* amorphous Al2O3 with 7.2 F per nm², F atom (bonded to Al of the surface) of reacted CF2 (split into CF (on Al and O) and F (on Al)), coverage 0.90 per nm²: r2SCAN ΔSCF on r2SCAN+rVV10 geometries (remark: its lab check passed, but had no case like this; one small patch, and a learned potential made the glass; the surface is metastable, as it has a lower form; other products may be lower) F 1s binding energy (referenced to the vacuum level of the adsorbate-free surface, calibrated to one measured line) 691.56 eV
* fluorinated monoclinic HfO2(-111), with 18.3 F per nm², surface F atom (bonded to Hf; 0.5 Å below the adsorbate-free surface's top heavy atom) beside intact adsorbed dicobalt hexacarbonyl tert-butylacetylene, coverage 0.76 per nm²: r2SCAN ΔSCF on r2SCAN+rVV10 geometries (remark: its lab check passed, but had no case like this; the surface is metastable, as it has a lower form; a bond of the surface opens; less sure, as electrons probably drifted into a level that the hole pulls down) F 1s binding energy (referenced to the vacuum level of the adsorbate-free surface, calibrated to one measured line) 691.10 eV
* Ir(111), with a quarter layer of O in fcc hollows (2×2), F atom (bonded to Ti, and to Ir of the surface; F-Ti 1.93 Å, F-surface Ir 2.14 Å) of intact adsorbed TiF4, coverage 0.98 per nm²: RPBE ΔSCF on r2SCAN+rVV10 geometries (remark: its lab check passed, but had no case like this; partly dissociated, with a bond stretched by over 18%; a bond of the surface opens) F 1s binding energy (referenced to the Fermi level, calibrated to one measured line) 683.59 eV
* amorphous ZrO2 layer between (001)-oriented TiN electrodes with an additional 5.2 oxygen atoms per square nanometre, added F atom (bonded to 1 Ti at 2.10 Å and 2 Zr at 2.24 to 2.29 Å; 1.9 Å into the amorphous ZrO2 from the electrode's outer plane) at F on O's site (1.9 Å into the amorphous ZrO2 from the electrode's outer plane) in a stack: r2SCAN ΔSCF (remark: atoms' shifts narrowly missed their lab check; one small model of the interface; the oxide's binding energies are probably too high) F 1s BE (vs. EF, calibrated to one measured line) 685.76 eV
* adsorbate-free W(110), F atom (in F3W; bonded to W) of the adsorbed product of the step WF4* → WF3* + F* (earlier: WF6 dissociates at its bond to F, then the fragment gives F to the face), coverage 0.88 per nm²: r2SCAN ΔSCF on r2SCAN+rVV10 geometries (remark: its lab check passed, but had no case like this; the product may have lower forms) F 1s binding energy (referenced to the Fermi level, calibrated to one measured line) 683.37 eV
* fluorinated bixbyite In2O3(111) surface (3.4 bridging F/nm²), F atom (in F5Mo; bonded to Mo; one of 3 alike) of reacted MoF6 (split into F5MoO (with O from the slab, on In) and F (on In)), coverage 0.56 per nm²: r2SCAN ΔSCF on r2SCAN+rVV10 geometries (remark: its lab check passed, but had no case like this; other products may be lower; less sure, as electrons probably drifted into a level that the hole pulls down) F 1s binding energy (referenced to the vacuum level of the adsorbate-free surface, calibrated to one measured line) 691.23 eV
* orthorhombic Hf0.5Zr0.5O2(100) on amorphous SiO2, added F atom (bonded to 1 Hf at 2.11 Å and 1 Zr at 2.16 Å with an angle of 125°; 0.7 Å into the orthorhombic Hf0.5Zr0.5O2 from the interface) at an O vacancy with added F (charge -1; 0.7 Å into the orthorhombic Hf0.5Zr0.5O2 from the interface) in a stack: PBEsol ΔSCF on HSE06 geometries (remark: atoms' shifts narrowly missed their lab check; one small model of the interface; the alloy is an ordered stand-in) core-level F 1s binding energy (from the valence band maximum of orthorhombic Hf0.5Zr0.5O2, calibrated to one measured line) 682.96 eV
* Ge(100)-(2×1), with one H on each dimer atom, F atom (bonded to Ge of the surface; 0.1 Å above the adsorbate-free surface's top heavy atom) of reacted ClF3 (split into ClF (on H) and 2 × F (on Ge)), coverage 0.78 per nm²: HSE06 ΔSCF on r2SCAN+rVV10 geometries (remark: other products may be lower) F 1s binding energy (referenced to the vacuum level of the adsorbate-free surface, calibrated to one measured line) 688.57 eV